{"compound": "amorphous In-Zn oxide (In:Zn = 1:3)", "system": "O atom (of those within 4 Å) whose 1s level changes most at an O vacancy (charge +2)", "method": "r2SCAN with half a core hole", "remark": "such values missed their lab check; a learned potential made the glass; some sites include a lasting rearrangement of the glass", "spectral centroid Ec of the O K-edge absorption over 528–548 eV at 1 eV broadening, calibrated using the measured ZnO peak and averaged over the 14 sites with 1 In + 3 Zn coordination [eV]": 538.66, "spectral center of mass of the oxygen K-edge XAS within 528–548 eV, after 1 eV broadening and alignment to the measured ZnO peak, mean over the 8 oxygen sites 4-fold coordinated by zinc [eV]": 538.76, "O K-edge XAS onset shift vs. the same atom without the defect (mean of 34 sites) [eV]": -0.18, "shift in the O K-edge onset energy relative to the same atom in the defect-free structure, lowest value among 34 sites [eV]": -1.07, "shift in the O K-edge onset energy relative to the same atom in the defect-free structure, highest value among 34 sites [eV]": 0.53, "1σ(ΔE_onset) for O K-edge absorption over 34 sites [eV]": 0.39}
{"compound": "amorphous In-Ga-Zn oxide (In:Ga:Zn = 3:1:1)", "system": "random O atom, defect-free", "method": "r2SCAN with a full core hole", "remark": "such values missed their lab check; a learned potential made the glass", "spectral center of mass of the oxygen K-edge XAS within 528–548 eV, after 1 eV broadening and alignment to the measured ZnO peak, mean over the 9 oxygen sites 3-fold coordinated by indium [eV]": 538.28, "spectral centroid Ec of the O K-edge absorption over 528–548 eV at 1 eV broadening, calibrated using the measured ZnO peak and averaged over the 9 sites with 3 In + 1 Ga coordination [eV]": 538.46, "spectral centroid Ec of the O K-edge absorption over 528–548 eV at 1 eV broadening, calibrated using the measured ZnO peak and averaged over the 5 sites with 3 In + 1 Zn coordination [eV]": 538.23, "spectral center of mass of the oxygen K-edge XAS within 528–548 eV, after 1 eV broadening and alignment to the measured ZnO peak, mean over the 6 oxygen sites 4-fold coordinated by indium [eV]": 538.21}